DFT results

Crystal  System  Method  Remark  Shortest relaxed H–W distance from the added H [Å]  Shortest relaxed H–O distance from the added H [Å]
orthorhombic (Pca2_1) Hf0.5Zr0.5O2(001) ferroelectric capacitor with W(110) electrodes at zero bias  8 cation planes thick, ordered alloy, bcc W strained to fit the film, abrupt single-domain model, polarization counted from cubic fluorite, polarized from bottom to top, with one added H atom in the bottom electrode, one per 79 Å², neutral cell  r2SCAN+rVV10  not checked against measurements  1.84  2.38